With DFT (LDA), we obtain for rhombohedral NaAsSe2 [R-3m] a mean electron effective mass of 0.14 m_e.

With N12, we obtain for MgGaAlSeS2Te [P1] a mean electron effective mass of 0.28 m_e.

Calculations on monoclinic Mn3ZnS2Te2 [Pm] with DFT-r2SCAN yield a mean electron effective mass of 1.43 m_e.

Calculations on monoclinic BeCd3Te3S [Cm] with r²SCAN+D3(BJ)-ATM yield a mean electron effective mass of 0.14 m_e.

With DFT-PBEsol, we obtain for orthorhombic MoW2N6 [C222] a mean electron effective mass of 0.23 m_e.

With PBEsol+D3(BJ), we obtain for trigonal InAl5P4As2 [P3m1] a mean electron effective mass of 0.33 m_e.

Calculations on rhombohedral AgZnSH [R-3m] with DFT (LDA) (remark: doubtful) yield a mean electron effective mass of 0.60 m_e.

With DFT-r2SCAN, we obtain for tetragonal Ca4AsSeSCl [I-4m2] (remark: doubtful) a mean electron effective mass of 0.42 m_e.

With LAK, we obtain for Ba3Zr2PbO9 [P-3m1] a mean electron effective mass of 0.64 m_e.

With r²SCAN+D3(BJ)-ATM, we obtain for tetragonal LaLuCu2O2Se2 [P4mm] a mean electron effective mass of 0.27 m_e.

Calculations on rhombohedral SrBi2S4 [R-3m] with DFT (LDA) yield a mean electron effective mass of 0.25 m_e.

With DFT-PBEsol, we obtain for orthorhombic BaSrCa2Si2 [Pmn21] (remark: doubtful: the gap is so narrow that the bands may be inverted) a mean electron effective mass of 0.16 m_e.